Formula & Space group & System & Functional & Remark & Result \\
\hline
clean Mo(110) & - & MoO2Cl2 adsorbed on a full inhibitor layer of 1,3-dimethylimidazol-2-ylidene (bound by IMe → C5H7N2* + ½ H2; 2.6 per nm²), less one molecule per cell,, 1.54 nm² of surface per supercell & r²SCAN+rVV10 & - & d(O_ads–Mo_surf), shortest 2.06 Å; shortest Mo–Mo distance between the molecule and the surface 2.52 Å; precursor Mo height above the top non-hydrogen atom of the undisturbed layer -1.4 Å; net charge of the adsorbed molecule by Bader charge analysis -2.38 e \\
AlN(10$\bar{1}$0) with adsorbed NH$_2$ (one per top Al) and H (one per top N) & - & reaction N-AlEt2* + N2H4 → N-AlEt(NHNH2)* + C2H6 (co-reactant's ligand exchange; following N-H* + AlEt3 → N-AlEt2* + C2H6; the grafted Al is bonded to one N and one NH2 of the surface), slab model with a 0.93 nm² lateral cell & ωB97M-V//r²SCAN+rVV10 & not checked against measurements & adsorption energy before reaction (negative if bound) -0.53 eV; energy of the separated products relative to the separated reactants -0.86 eV; energy of reaction from isolated reactants to isolated products, at the best site identified -1.23 eV; ΔE$_{rxn}$ from the separated reactants to the adsorbed products, prior to desorption -1.06 eV; energy required to desorb the gaseous product 0.19 eV \\
SrMg$_2$Pd & Cmcm & r2SCAN-optimized geometry with lattice parameters a < c < b & DFT-PBEsol & - & specific Sharvin conductance, (111) plane 0.477 ×10¹⁵ S/m² \\
aqueous-phase deprotonation [Al(NH$_2$OH)(H$_2$O)$_5$]³⁺ → [Al(NH$_2$OH)(OH)(H$_2$O)$_4$]²⁺ + H⁺ & - & ligand, in any protonation state: hydroxylamine & PBE0-D3(BJ)/SMD//B3LYP-D4 with no outer waters and a literature proton hydration energy & the same calculation in ωB97M-V/SMD missed its lab check; the method's mean absolute error on like measurements is 4.1 log units & acid ionization constant (pK_a) at 25 °C -1.4 \\
Si(110) with adsorbed H covering the rest of the surface & - & band of the antisymmetric Si-Cl stretch of Cl bonded to Si (one mode per cell) at the reacting site after the step SiHCl3(g) → SiHCl2* + Cl* (at two bonded surface atoms (bare Si and bare Si)), computational cell 1.3 nm² in area & r²SCAN+rVV10 & not checked against measurements; this method's intensities are noisy on Si and Ge, and weak ones by twofold or more; the product may have lower forms & I$_{IR}$ per cell (E ⊥ surface) 0.9 km/mol \\
germanium-doped Hf$_{0.25}$Zr$_{0.75}$O$_2$, monoclinic P21/c polymorph, 3.12% cation-site doping & - & σ = 0, single SQS configuration, Zr$_{24}$Hf$_7$GeO$_{64}$ & hybrid DFT (HSE06) & not checked against measurements & average high-frequency dielectric constant ε$_∞$ 4.45 \\
isolated slab of 8 cation layers cleaved from bulk α-Al$_2$O$_3$ (corundum, R$\bar{3}$c) along the (0001) plane & - & planes indexed using lattice constants 4.8, 4.8, 13.0 Å, after adsorption of 2 H$_2$O on each face of the 20 Å² cell & r²SCAN+rVV10 & not checked against measurements & mean Bader charge of the cations in cation layer 1, counted inward from the surface and averaged over the two faces 2.50 e; mean Bader charge of the cations in cation layer 2, counted inward from the surface and averaged over the two faces 2.52 e; mean Bader charge of the cations in cation layer 3, counted inward from the surface and averaged over the two faces 2.52 e; mean Bader charge of the cations in cation layer 4, counted inward from the surface and averaged over the two faces 2.52 e \\
amorphous indium gallium zinc oxide with an atomic ratio of In:Ga:Zn = 1:2:1 & - & O atom (bonded to 1 In and 2 Ga; to 1 In, 1 Ga and 1 Zn without the defect; 1.62 Å from the defect) at an O vacancy (charge +2; the missing O was bonded to 1 In and 2 Ga; nearest metals In at 1.8 Å, Ga at 2.1 Å, Ga at 2.9 Å, Zn at 3.2 Å and Ga at 3.3 Å) & HSE06 on r²SCAN geometries & such values missed their lab check; a learned potential made the glass & nuclear quadrupole coupling constant C_Q of ¹⁷O 6.72 MHz \\
an isolated pair of neutral As and Rh atoms & - & lowest electronic state found, classical scattering by the repulsive part of the potential, As striking Rh at rest, by laboratory energy & scalar-relativistic r²SCAN & not checked against measurements & nuclear stopping power per unit atomic number density at 173 eV 368 eV Å²; nuclear stopping power per unit atomic number density at 518 eV 720 eV Å²; nuclear stopping power per unit atomic number density at 1728 eV 1300 eV Å²; nuclear stopping power per unit atomic number density at 5184 eV 2080 eV Å² \\
clean Co(0001) & - & surface Co atom (bonded to 9 Co, and to Cl of the adsorbate; level with the adsorbate-free surface's top heavy atom; one of 2 alike) beside reacted ClF3 (split into Cl (on Co) and 3 × F (on Co)), coverage = 1.19/nm2 & PBEsol ΔSCF on r²SCAN+rVV10 geometries & its lab check passed, but had no case like this; other products may be lower; about the mean of a spin-split line & cobalt 2p3/2 core-electron binding energy shift (ΔCEBE) from the same level in the substrate -0.26 eV \\
bare, unpassivated amorphous InGaZnO$_4$ & - & C atom (bonded to 3 H and C; C-C 1.52 Å) of intact adsorbed AlMe2(OiPr), coverage = 0.86/nm2 & r²SCAN+rVV10 & one small patch, and a learned potential made the glass & bond length d(C-H) 1.09 Å; vertical distance above the highest heavy atom of the adsorbate-free surface 1.5 Å \\
the reaction AlH3Cl* + IrCl2* → AlH2Cl* + IrHCl2* on Ir(111) & - & - & RPBE//rev-vdW-DF2 & this method puts whole depositions too far uphill; a bond is so stretched that an adsorbate may be little more than its pieces & reaction energy with each species adsorbed separately -0.12 eV \\